1. Ag$_{3}$LiSc$_{4}$Se$_{8}$ (I$\bar{4}$): HSE06 ρ$_{calc}$ 5.462 g/cc, mean nearest-neighbour distance 2.626 Å, a-axis length 9.310 Å, lattice parameter c 8.012 Å, mean bond length at the Ag site for 4-fold coordination 2.654 Å, mean bond length at the Li site for 4-fold coordination 2.537 Å
2. TiZr$_{2}$N$_{2}$ (C2/m): PET-MAD-S 1.6 (machine-learned potential) formation enthalpy -1.66 eV per atom
3. AlCoRu (F$\bar{4}$3m), Al$_\text{Ru}^{×}$ defect, 24 atoms per supercell, pure elements as reference: r2SCAN (remark: doubtful: it includes the strain energy of another functional's geometry) E$_{form}$ 0.82 eV
4. NiCo$_{2}$Hf$_{3}$Si$_{3}$ (P3m1), (11$\bar{2}$0) surface plane, t$_{film}$ = 5.9 Å: PBEsol computed band-gap energy 0.00 eV
5. Hf2InC MAX phase (P63/mmc), Ta substituting for Hf, 6.25% Ta: r2SCAN density of states within about 0.4 eV of the Fermi energy 0.248 states/eV per atom
6. Zr2Ag (I4/mmm): PBEsol density of states within about 0.4 eV of the Fermi energy 0.774 states/eV per atom
7. Ag$_{2}$Mg$_{13}$ (P$\bar{1}$): HSE03 density of states within about 0.4 eV of the Fermi energy 0.325 states/eV per atom
8. W$_{2}$NbTa (Fm$\bar{3}$m), V$_\text{Ta}^{×}$ defect, 32 atoms per supercell, pure elements as reference: PBEsol E$_{form}$ 5.14 eV
9. wurtzite cadmium selenide, Be$_\text{Cd}$ defect, 12.5% Be doping: HSE12s computed max. energy gap near E$_{F}$ 1.867 eV, computed HOMO-LUMO gap 1.867 eV [experimental value: undoped CdSe (wurtzite, P63mc): band gap = 1.73 eV (at Γ)]
10. NiTaHf$_{2}$ (P4/mmm), (110) surface plane, t$_{film}$ = 8.8 Å: r²SCAN+rVV10 density of states within about 0.2 eV of the Fermi energy 1.111 states/eV per atom
11. Mo$_{11}$V (Immm), (001) surface plane, t$_{film}$ = 19.8 Å: PBEsol γ$_{surf}$ 3.11 J/m^2
12. In2Ga2Al3Sb7 (Imm2), B substituting for Al (site 1 of 2), 1 in 6: PBEsol energy of substitution 1.79 eV